Computed values

We ran rev-vdW-DF2 on Al(CH₃)₂ on γ-TiAl(110), Al-terminated, precovered with I (7.3 nm⁻²) (supercell area of 1.37 nm²) (remark: the surface itself rearranges; the layer rearranges into a lower form than its reference; an adsorbed state may be short-lived; the layer has a lower arrangement that the search missed; the search may have missed a lower arrangement of the layer; may include a further rebuilding of the surface) and found that its r(Al–C) within the adsorbate is 1.96 Å and its r(C–H) within the adsorbate is 1.10 Å.